Simulation summary

When the point defect Co_Al in YAG (yttrium aluminium garnet) (at the 16a Wyckoff position with 6 O nearest neighbours, average distance 1.92 Å) is calculated with HSE06 hybrid DFT (remark: a further charge may be stable; this method missed its lab check), the maximum stable charge state, q_max is 1 e and the lowest thermodynamically stable charge state is -1 e.